Calculated properties

crystal & space group & method & imaginary part of the interband dielectric function at 3 eV & imaginary part of the interband dielectric function at 5 eV \\
\hline
rhombohedral Al₂Ti₅N₃ & No. 166 & r2SCAN & 12 & 12 \\